Compound  Case  Theory  Remark  Result
α-quartz SiO2(0001) surface with 9.7 F atoms/nm²  etch step (*O)2SiF2 + CF2(g) → (*O)SiF2-CF2-*O (CF2 inserting into the Si-O back bond), 1.44 nm² cell  HSE06-D3(BJ)//r2SCAN+rVV10  one edge is a state of the slab's back  calculated E_gap (thin slab, incl. surface states, before reaction) 7.75 eV; highest occupied orbital energy of the initial slab on the absolute vacuum scale -10.33 eV; vacuum-aligned LUMO level of the starting slab -2.58 eV; calculated electronic band gap of the thin slab in the transition structure, with surface states included 7.14 eV; calculated post-reaction thin-slab bandgap (products adsorbed, surface states included) 7.29 eV
Cl-Si(100) surface (2×1, 1 Cl on each dimer atom)  etch step (*Si)2(*SiCl)Si• + CH3F(g) → (*Si)2(*SiCl)SiF + CH3(g) (the dangling bond taking F from CH3F), 1.18 nm² cell  HSE06-D3(BJ)//r2SCAN+rVV10  its k-points omit Γ, so the gap may be too wide  calculated E_gap (thin slab, incl. surface states, before reaction) 1.48 eV; highest occupied orbital energy of the initial slab on the absolute vacuum scale -6.32 eV; vacuum-aligned LUMO level of the starting slab -4.84 eV; calculated Eg (thin slab with surface states, after the step, any gaseous product desorbed) 1.95 eV; highest occupied energy level of the slab relative to vacuum after the reaction step and removal of any gaseous product -6.61 eV; lowest unoccupied orbital energy ε_LUMO of the slab relative to E_vac (post-step, any volatile product removed) -4.66 eV